Computed values

We ran DFT-r2SCAN on RbHgBiBr3Cl3 in P1 (remark: doubtful: two programs disagree under PBEsol) and found that its unit-cell edge length c is 7.329 angstrom and its average nearest-neighbor distance ⟨dNN⟩ is 2.726 angstrom.
We ran rVV10 on YGeTe3 in P-31m and found that its formation energy from the elements is -0.7 eV per atom.
When Ge2Sn4Se5Te in P3m1 (-1.5% (11-20) biaxial strain, out-of-plane dimension fixed) is calculated with DFT-PBEsol (remark: without LO-TO splitting), the highest phonon wavenumber at q = 0 (without LO–TO splitting) is 173 cm^-1.
We ran MACE-MPA-0 (machine-learned potential) on AlScSr2O6 in Fm-3m and found that its G_VRH is 47.30 GPa, its polycrystalline Young's modulus (Hill) is 127.1 GPa, its elastic stiffness coefficient c11 is 228.6 GPa, its elastic stiffness coefficient c12 is 88.49 GPa, its elastic stiffness coefficient c44 is 36.19 GPa and its Voigt-Reuss-Hill Poisson ratio ν_VRH is 0.343.
When MoZr4 in I4/m is calculated with DFT-HSE06, the theoretical energy band gap is 0.0 eV.
We ran DFT-PBEsol on LaScO3 in P21/m and found that its formation energy from the elements is -3.5 eV per atom.
When HfSeH2 in R-3m (-3% isotropic strain within the (0001) plane) is calculated with rVV10, the theoretical energy band gap is 0.5 eV.
We ran PET-MAD-S 1.6 (machine-learned potential) on VGe2 in I4/mmm (strained +1.8% in shear between [001] and [110]) and found that its frequency of the lowest Γ-point optical mode (negative values denote imaginary frequencies) is 173.7 cm^-1.
When Zn2AuZr in Fm-3m is calculated with MACE-MPA-0 (machine-learned potential) (remark: without LO-TO splitting), the highest phonon wavenumber at q = 0 (without LO–TO splitting) is 187 cm^-1.
We ran Stillinger-Weber (force field) on Cd4SSeTe2 in R3m (remark: without LO-TO splitting) and found that its highest phonon wavenumber at q = 0 (without LO–TO splitting) is 343 cm^-1.
We ran DFT-r2SCAN on CdAl2SeTe3 in P1 (+3% uniaxial strain along [010], other dimensions held) and found that its low-frequency dielectric constant is 10.
We ran DFT-PBEsol on Ta5Pd2 in I4/mmm (+1.6% biaxial strain in the (001) plane) and found that its frequency of the lowest Γ-point optical mode (negative values denote imaginary frequencies) is 66.14 cm^-1.
We ran DFT-r2SCAN on Hg2CdMgSe4 in P3m1 and found that its electron effective mass is 0.04 m_0.
We ran PET-OMat-S+D3(BJ) (machine-learned potential) on MgGeN2 in R-3m (-1% isotropic strain within the (10-10) plane) and found that its volume is 9 A^3/atom.
We ran DFT-r2SCAN on WNb2B6 in R-3m and found that its calculated density is 8.847 g/cm³, its average nearest-neighbor distance ⟨dNN⟩ is 1.967 angstrom, its unit-cell parameter a is 5.320 angstrom, its unit-cell edge length c is 9.982 angstrom and its avg. NN distance at the Nb site (12 neighbors) is 2.435 angstrom.
When Ta3HfSi2 in Fmm2 is calculated with r²SCAN+SOC, the volume is 17 A^3/atom.
We ran PET-OMAD-S+D3(BJ) (machine-learned potential) on MgSrPCl in P3m1 and found that its bulk modulus B0 is 49 GPa.
We ran SevenNet-l3i5+D3(BJ) (machine-learned potential) on rhombohedral S in R-3 (remark: doubtful: it relaxed to a cell whose proportions differ from the given one's by over 8%) and found that its frequency of the lowest Γ-point optical mode (negative values denote imaginary frequencies) is 54.55 cm^-1.
When Al2InScN4 in P2/m is calculated with DFT-HSE06, the theoretical energy band gap is 3.1 eV.
We ran TASK on Fr2MnI2Cl4 in I4/mmm (-1% biaxial strain in the (001) plane) and found that its theoretical energy band gap is 0.0 eV.
We ran optB88-vdW on Cd4S3Se in I4/mmm and found that its average DOS within approximately ±0.2 eV of the Fermi level is 0.202 states/eV per atom.
We ran DFT-r2SCAN on InCa2CsCl6 in R3 and found that its hole effective mass mh* harmonically averaged over directions is 3.206 m_0.
When InAl3Se4 in Pm-3m is calculated with DFT-HSE06, the formation energy from the elements is -0.4 eV per atom.
We ran MACE-MPA-0 (machine-learned potential) on RbKCs2O4Cl2 in Cm and found that its formation energy from the elements is -1.4 eV per atom.
We ran DFT-r2SCAN on CdKSbBr6 in P312 and found that its electron effective mass is 1.03 m_0.
We ran PET-MAD-S 1.6 (machine-learned potential) on Ag2Sr2SeTeF2 in P4mm and found that its elastic stiffness coefficient c44 is 29.64 GPa, its Voigt-Reuss-Hill Poisson ratio ν_VRH is 0.306, its longitudinal wave velocity of the polycrystalline aggregate is 3.784 km/s, its transverse sound velocity vt of the polycrystalline aggregate is 1.999 km/s and its Debye temperature from elastic wave velocities is 239.1 K.
We ran DFT-r2SCAN on AlIrTaLi in F-43m (+3% isotropic strain within the (001) plane) and found that its low-frequency dielectric constant is 33.
When Hg2Cd2SSe2Te in Amm2 is calculated with DFT-PBEsol, the frequency of the lowest Γ-point optical mode (negative values denote imaginary frequencies) is 16.64 cm^-1.
When Be2PN3 in Cmc21 (at 10 GPa) is calculated with DFT-r2SCAN (remark: without LO-TO splitting), the highest phonon wavenumber at q = 0 (without LO–TO splitting) is 1065 cm^-1.
When Ag2SrBaPAs in Imm2 is calculated with EV93, the electron effective mass is 0.06 m_0.
When In2ZnSiO6 in R3 is calculated with rMS-RPBEl, the volume is 11 A^3/atom.
When Zn5MgS4Te2 in Cm is calculated with r²SCAN+rVV10, the formation energy from the elements is -0.9 eV per atom.